First-principles data

## Mg6IrPt5 (Cmmm, #65)
r2SCAN meta-GGA results
optical absorption per unit volume of a small spherical particle in water between 400 and 700 nm: 19 μm²/μm³
optical absorption per unit volume of a small spherical particle in water between 700 and 1350 nm: 4.4 μm²/μm³

## PdCr2S4 (Fd-3m)
r2SCAN meta-GGA results
optical absorption per unit volume of a small spherical particle in water between 400 and 700 nm: 12 μm²/μm³
optical absorption per unit volume of a small spherical particle in water between 700 and 1350 nm: 13 μm²/μm³

## La3Mg7Rh4 (C2/m, #12)
r2SCAN meta-GGA results
optical absorption per unit volume of a small spherical particle in water between 400 and 700 nm: 18 μm²/μm³
optical absorption per unit volume of a small spherical particle in water between 700 and 1350 nm: 5.1 μm²/μm³

## LaYCu10 (Pmmm, #47)
r2SCAN meta-GGA results
optical absorption per unit volume of a small spherical particle in water between 400 and 700 nm: 25 μm²/μm³
optical absorption per unit volume of a small spherical particle in water between 700 and 1350 nm: 3.7 μm²/μm³

## Ca3Ag2Al4 (C2/m)
r2SCAN meta-GGA results
optical absorption per unit volume of a small spherical particle in water between 400 and 700 nm: 23 μm²/μm³
optical absorption per unit volume of a small spherical particle in water between 700 and 1350 nm: 4.2 μm²/μm³

## MnCo3 (P4/mmm)
r2SCAN meta-GGA results
optical absorption per unit volume of a small spherical particle in water between 400 and 700 nm: 14 μm²/μm³
optical absorption per unit volume of a small spherical particle in water between 700 and 1350 nm: 4.9 μm²/μm³

## CrB-type ThRh
r2SCAN meta-GGA results
optical absorption per unit volume of a small spherical particle in water between 400 and 700 nm: 13 μm²/μm³
optical absorption per unit volume of a small spherical particle in water between 700 and 1350 nm: 5.6 μm²/μm³

## Ho3Ni6Ga2 (Im-3m, #229)
r2SCAN meta-GGA results
optical absorption per unit volume of a small spherical particle in water between 400 and 700 nm: 18 μm²/μm³
optical absorption per unit volume of a small spherical particle in water between 700 and 1350 nm: 4.2 μm²/μm³